DFT results

* alpha-quartz silicon dioxide (space group P3221, no. 154), pair made of substitutional tin on the silicon site and copper at an interstitial site, charge +2, spin 1/2, about C1 symmetry, nucleus: Sn with 4 O at 1.86 to 2.00 Å, part of the defect, 2.98 Å from the atom with the most spin: hybrid DFT (HSE06) (remark: the isotropic part lacks core polarization) principal ¹¹⁹Sn hyperfine value (smallest in size) 30.8 MHz, principal ¹¹⁹Sn hyperfine value (middle in size) 35.8 MHz, principal ¹¹⁹Sn hyperfine value (largest in size) 36.9 MHz
* o-hafnium dioxide (space group Pca21, no. 29), pair made of substitutional carbon on the oxygen site and substitutional zirconium on the hafnium site, charge +1, spin 1/2, on the O site with 4 Hf at a mean 2.18 Å, about C1 symmetry, nucleus: Hf with 6 O at 2.05 to 2.24 Å and 1 C at 2.36 Å, 2.36 Å from the atom with the most spin: DD-PBE0 on HSE06 geometries (remark: the electron may be partly the host's own; the isotropic part lacks core polarization) isotropic ¹⁷⁷Hf hyperfine coupling a 78.6 MHz, axial ¹⁷⁷Hf hyperfine coupling b (A∥ = a + 2b) 8.02 MHz
* the reaction CH3CH2I* → CH2CH2I* + H* on Ru(0001) precovered with 9.8 CO per nm², 1.02 nm² cell: r2SCAN+rVV10//rev-vdW-DF2 (remark: the same calculation in rev-vdW-DF2 missed its lab check on clean surfaces' barriers; only an estimate, as no saddle converged; the clean surface's value is doubtful; further bonds break past the saddle) energy of the transition state less that on the clean surface, both relative to the gas 1.04 eV